First-principles data

| Formula | Space group | Case | Theory | Remark | Result |
|---|---|---|---|---|---|
| aqueous-phase [Ce(NH2OH)(H2O)7]3+ | - | dodecahedral, doublet, ligand bound by 1 O on N, protonated at amine N; ligand, in any protonation state: hydroxylamine | B3LYP-D4/C-PCM with no outer waters | - | O-H bond distance (most positive H) 0.971 Å; zero-point energy (ZPE) 547.8 kJ/mol; CN(Ce) 8 |
| macedonite (lead titanate) | - | H_O, at the 1b Wyckoff position with 1 Ti nearest neighbours, average distance 1.76 Å | r²SCAN with HSE06 band edges + a polaron self-interaction correction | such peaks were too low in GaN; this method missed its lab check on levels | luminescence band maximum for radiative capture of a hole by the defect with charge 0 1.85 eV |
| adsorbed cyclic CH(SiI)CHCHCHCH on the CoSi(100) surface exposing both Co and Si | - | - | rev-vdW-DF2 | this method missed its lab check | formation energy referenced to gas-phase HI, SiH4, CH4 and H2 2.56 eV |
| o-hafnium oxide | No. 29 | Ag_i | DFT-r2SCAN | this charge state isn't settled | Bader charge on Ag for defect charge state q = -3 -0.50 e |
| Cu | Fm-3m | Ru migration by the vacancy mechanism, path: the lowest for long-range travel, on Cu's site, paired with a vacancy of Cu | RPBE | - | diffusion barrier 1.22 eV |
| elementary step Ta(CH3NCH2)* → Ta* + CH3NCH2* on the Al-terminated Al3Ta(110) slab | - | - | rev-vdW-DF2 | - | breaking Ta-C bond distance at the TS 3.45 Å; ν_imag of the transition state (magnitude, slab frozen) 61 cm⁻¹; net QTAIM charge on the adsorbate in the transition state -0.80 e; ZPE(TS) − ZPE(reactant state) -0.01 eV |
| CHCHCH(ads) on Si-terminated MoSi2(112), tetragonal phase | - | - | rev-vdW-DF2 | - | net atoms-in-molecules (AIM) charge of the adsorbate -1.58 e; ΔΦ (after minus before adsorption) at one adsorbate per 1.24 nm² -0.17 eV; highest harmonic vibrational frequency of the adsorbate 3043 cm⁻¹ |
| α-gallium oxide | - | P_Ga, +2 charge state, 1 × 10²⁰ defects per cm³, excluding scattering by free carriers, isotropic average | r²SCAN + T-matrix and Boltzmann transport | this method missed its lab check on dopants that give free carriers | lattice thermal conductivity κL at room temperature in the mass-only approximation for defect scattering 16.0 W/(m K) |
| monoclinic HfO2 (P21/c) alloyed with Sc and Ta at 12.5% and 12.5% of the metal sites, respectively | - | 0 GPa, Hf24Sc4Ta4O64 quasirandom supercell, single configuration | r²SCAN+rVV10 | - | εr^S (static, mean) 18.3; lowest eigenvalue of the clamped static dielectric tensor 14.8; middle principal static relative permittivity at fixed strain 19.1; highest principal static k value at fixed strain 20.9 |
| Ta | Im-3m | Mg on Ta's site at the 1/2⟨111⟩ screw dislocation, Burgers vector 1/2⟨111⟩, line along ⟨111⟩, one defect per 8.5 Å of line | DFT-PBEsol | - | bulk value of the shortest Mg bond length 2.88 Å; Löwdin charge of Mg in the bulk 1.20 e |
| β-Si3N4(0001) surface terminated with 6.0 NH2 and 6.0 NH per nm² | - | band of the bend of NH bonded to two Si (the highest in wavenumber of 3 such; one mode per cell) at the reacting site after the step N-H* + SiMe2(NMe2)2 → N-SiMe2(NMe2)* + HNMe2, lateral cell size 1.5 nm² | r²SCAN+rVV10 | not checked against measurements; the product may have lower forms | IIR per cell (E ⊥ surface) 99 km/mol |
| the reaction Ni(Me-amd)* → Ni(CH3NC(CH2)NCH3)* + H* on Si-terminated NiSi2(111) | - | Me-amd: N,N'-dimethylacetamidinate | r²SCAN+rVV10//rev-vdW-DF2 | this method puts whole depositions too far uphill | energy of reaction with all species adsorbed separately 0.93 eV |
| vitreous SiO2 | - | one CO2 molecule, lowest-energy interstitial site of one cell, centre 2.8 Å from the nearest pristine host atom, shortest contact with the host C···O 2.84 Å | r²SCAN on r²SCAN+rVV10 geometries | not checked against measurements; a learned potential made the glass | solution energy (relative to the free gas, negative if bound) -0.16 eV |
| pristine anatase TiO2(101) | - | ordered monolayer of the phosphonic acid C12H11O3P (R-PO(OH)2 → RPO3H* + H*, R = biphenyl-4-yl, H* on a surface anion) | rev-vdW-DF2 | not checked against measurements; a small difference, which magnifies errors | grafting energy per additional molecule between grafting densities of 2.58 and 3.45 nm⁻² (negative = favourable) -3.1 eV |
| TiN(111), with a full layer of O in the places of the next N, and H on one O in three | - | reaction O-H* + HfCp(NMe2)3 → O-Hf(C5H5)(NMe2)2* + HNMe2 (with further changes of bonds; HfCp(NMe2)3 = (cyclopentadienyl)tris(dimethylamido)hafnium), 0.93 nm² cell | rev-vdW-DF2//r²SCAN+rVV10 | not checked against measurements; other bonds change too; the gaseous product is hardly bound there | ΔE_rxn (separated reactants → adsorbed products) -1.91 eV |
| YNi4Si | No. 65 | top-surface normal (110), J in the surface plane, J ⊥ [001], single crystal, p = 0, b > a setting | r²SCAN + a Boltzmann size-effect model | not checked against measurements; its bulk resistivity comes from a calculation that missed its lab check | thin-film resistivity at 295 K and 5 nm thickness 22.2 μΩ-cm; thin-film resistivity at 295 K and 10 nm thickness 18.0 μΩ-cm; thin-film resistivity at 295 K and 20 nm thickness 15.9 μΩ-cm |
| one Ru solute atom at a substitutional site 4.0 Å under the FM Ni(111) surface | - | - | RPBE on rescaled rev-vdW-DF2 geometries | the same calculation in rev-vdW-DF2 missed its lab check on pure metals | Ru_Ni defect formation energy (μ_Ru from solid Ru, μ_Ni from ferromagnetic bulk Ni) 0.45 eV |
| C54 TiSi2(001) / 7.7 F atoms per nm² / bcc Mo(110) junction | - | layers listed bottom to top, 4:11 surface-cell match, strain up to 2%, close-packed rows of each crystal rotated 13° from those of the previous one, a < b < c setting | DFT-r2SCAN | this method missed its lab check; an idealized interface; the parted faces rebuild; a lower structure may exist | work of separation along the weakest cleavage plane 1.47 J m⁻² |
| wurtzite ZnO | P63mc | Cu on Zn's site next to a vacancy of O, in its lowest form at each charge | DD-r²SCAN | not checked against measurements | lowest diagonal component of the elastic dipole tensor in its principal axes, for charge state -1 and a Fermi level at the valence band edge (positive if it swells the crystal) -12.7 eV; middle eigenvalue of the elastic dipole tensor, charge state -1, EF at the valence band maximum (positive for lattice expansion) -11.3 eV; highest principal component of the elastic dipole tensor, P_max (charge state -1, Fermi level at the valence band maximum, positive for expansion of the host) -9.4 eV |
| the gas-phase ion-pair formation e⁻ + WCl5(NH2) → WCl5⁻ + NH2⁺ + e⁻ | - | - | PBE0-D3(BJ)//ωB97X-D3(BJ) | not checked against measurements | 0 K thermochemical threshold energy 10.05 eV |
| O at the asymmetric 86° grain boundary (8 -9 1 5)/(4 -3 -1 -15) in hcp Ru | - | lowest arrangement found, 1.93 solute atoms per nm² | DFT-r2SCAN | the solute changed the boundary's structure | shortest O–Ru interatomic distance 2.00 Å; Bader charge averaged over the oxygen impurity atoms -0.98 e; Voronoi volume averaged over the oxygen impurity atoms 12.0 Å^3 |
| Cu2O(100) with 5.6 bridging OH per nm² (a model of copper's native oxide) | - | reaction OH* + Hacac → acac* + H2O (Hacac = acetylacetone (enol)), 1.43 nm² cell | optB88-vdW//r²SCAN+rVV10 | r2SCAN+rVV10 missed its lab check on barriers | surface reaction barrier starting from the adsorbed state 0.81 eV; transition-state energy relative to the separated reactants -0.11 eV |
| gaseous MoO2I | - | name: iododioxomolybdenum | r²SCAN-D4//ωB97X-D3(BJ) | not checked against measurements | ionization energy without geometry relaxation 9.07 eV; adiabatic IP 8.85 eV; adiabatic electron affinity EA_ad 2.53 eV |
| gas-phase dissociative ionization e⁻ + SiBr(NMe2) → Si(NMe2) + Br⁺ + 2 e⁻ | - | - | CCSD(T)//ωB97X-D3(BJ) | not checked against measurements | 0 K thermochemical threshold energy 15.44 eV |